First-principles data

lone Ga ad-atom on Al(111)
functional: GGA-PBEsol
remark: the same calculation in r2SCAN+rVV10 missed its lab check on barriers
hopping barrier along the easiest diffusion direction: 0.047 eV